Calculated properties

the elementary step Si₂H₆* → SiH₃SiH₂* + H* on the Ir(111) surface precovered by 2.5 Me-amd nm⁻² (1.61 nm² cell, Me-amd: N,N'-dimethylacetamidinate) was studied in rev-vdW-DF2 (remark: not checked against measurements; it may split as it lands; a bond is so stretched that an adsorbate may be little more than its pieces), where its reaction energy (each species adsorbed separately) equals -2.13 eV.
Within RPBE//rev-vdW-DF2, the reaction SiHOC(CH3)(CHC(CH3)(O))* → SiOC(CH3)(CHC(CH3)(O))* + H* on Rh(100) (remark: not checked against measurements) is found to have a reaction energy (each species adsorbed separately) of -0.64 eV.
Within RPBE//rev-vdW-DF2, the reaction Ni(tmeda)Cl* + AlH(CH3)2Cl* → NiH(tmeda)Cl* + Al(CH3)2Cl* on Al-terminated Ni2Al3(10-11) (tmeda: tetramethylethylenediamine) (remark: this method puts whole depositions too far uphill) is found to have a reaction energy (each species adsorbed separately) of 0.14 eV.